Calculated properties

formula, symmetry, system, functional, remark, result
ZrTi6N7 (zirconium titanium nitride), No. 12, -1.6% biaxial strain in the (001) plane, DFT-r2SCAN, -, maximum first-shell bond length around titanium 2.174 Å; lattice strain Δd/d0 of the (001) planes 1.051 %
BaTiO3 (barium titanium oxide), No. 38, +2% uniaxial strain along [010], DFT-PBEsol, -, maximum first-shell bond length around titanium 2.222 Å; average lateral strain -0.223 %
Ti4FeS8 (titanium iron sulfide), No. 12, at 10 GPa, DFT-r2SCAN, -, maximum first-shell bond length around titanium 2.417 Å; volume change -9.430 %
WTiO4 (tungsten titanium oxide), No. 31, +1% biaxial strain in the (001) plane, DFT-r2SCAN, -, maximum first-shell bond length around titanium 2.052 Å; lattice strain Δd/d0 of the (001) planes -1.253 %
FeB-type TiSi, Pnma, +3.6% biaxial strain in the (001) plane, DFT-r2SCAN, -, maximum first-shell bond length around titanium 2.774 Å; lattice strain Δd/d0 of the (001) planes -1.803 %
HfZr2TiO8 (hafnium zirconium titanium oxide), No. 8, -3.6% uniaxial strain along [100], DFT-r2SCAN, -, maximum first-shell bond length around titanium 2.028 Å; average lateral strain 1.218 %
Nb2TiWO8 (niobium titanium tungsten oxide), No. 8, +0.75% uniaxial strain along [001], DFT-r2SCAN, -, maximum first-shell bond length around titanium 2.272 Å; average lateral strain -0.138 %
Ti3W3Ir2 intermetallic, No. 25, -1.2% biaxial strain in the (001) plane, DFT-r2SCAN, -, maximum first-shell bond length around titanium 3.062 Å; lattice strain Δd/d0 of the (001) planes 0.721 %
Ti3GeO8, No. 8, +1.5% biaxial strain in the (100) plane, DFT-PBEsol, -, maximum first-shell bond length around titanium 1.997 Å; lattice strain Δd/d0 of the (100) planes -1.917 %
Pb3HfZrTiO9, No. 156, +2% biaxial strain in the (0001) plane, DFT-r2SCAN, doubtful, maximum first-shell bond length around titanium 2.105 Å
ZrTiSi2 (zirconium titanium silicide), No. 31, +3% uniaxial strain along [100], DFT-PBE, -, maximum first-shell bond length around titanium 2.759 Å; average lateral strain -0.825 %
ZrTi2N3 (zirconium titanium nitride), No. 10, +1.2% uniaxial strain along [010], DFT-PBEsol, -, maximum first-shell bond length around titanium 2.209 Å; average lateral strain -0.307 %